{"compound": "cubic Cs3VTe4", "space_group": "P213", "method": "DFT-HSE06", "calculated minimum direct band gap [eV]": 1.78, "calculated fundamental gap including spin–orbit effects [eV]": 1.65}
{"compound": "orthorhombic KUS3", "space_group": "Cmcm", "method": "DFT-HSE06", "calculated minimum direct band gap [eV]": 2.05, "calculated fundamental gap including spin–orbit effects [eV]": 1.77}
{"compound": "Zn3Si2P6H4", "space_group": "I-42d", "method": "r2SCANh", "calculated minimum direct band gap [eV]": 2.82, "density [g/cm^3]": 3.01, "energy above the lowest-energy combination of other phases [meV atom⁻¹]": 26}
{"compound": "monoclinic MgSi16O32", "space_group": "P2/m", "method": "DFT-HSE06", "calculated minimum direct band gap [eV]": 3.30}